{"formula": "aluminum nitride", "sg": "P63mc, No. 186", "case": "decohesion at a (10-10) layer of carbon atoms substituting for aluminum, wurtzite, 1.62 C atoms/nm² (1 per 4 primitive surface cells), charge-neutral supercell, cleaved across an interlayer spacing of 1.79 Å, both faces terminated by Al and N", "xc": "DFT (r2SCAN)", "remark": "not checked against measurements; may depend on the slab's thickness", "change in the relaxed work of separation per C atom (its segregation energy from the crystal to the new surface, negative if it embrittles) [eV]": -3.75, "relative change in the relaxed work of separation (from the pure crystal's) [%]": -20.1, "relaxed work of separation (both faces together) [J/m²]": 3.87}